Computed values

crystal	symmetry	functional	result
orthorhombic Sc2Rh3Al	Cmmm	r2SCAN	Rh–Al nearest-neighbor distance 2.65 Å; Sc–Rh nearest-neighbor distance 2.67 Å
Sr2Ir3PtGe4	P-4m2	r2SCAN	unscreened Drude ħω_p 3.66 eV; minimum unscreened plasma energy over polarizations 2.04 eV; lowest bulk plasmon energy 15.14 eV; localized surface plasmon resonance quality factor −ε1/ε2 at 633 nm 0.57; αs (opaque sample) 38 %; T_vis of a 10 nm film 35 %
orthorhombic V(SO4)F3	Pbcn	r2SCAN+rVV10	unsigned quadrupole coupling constant (QCC) of S 14.6 MHz; highest zero-field quadrupole resonance frequency of the S nuclei 7.68 MHz
trigonal LiAgTeCl6	P-31c	HSE06	theoretical band gap 3.07 eV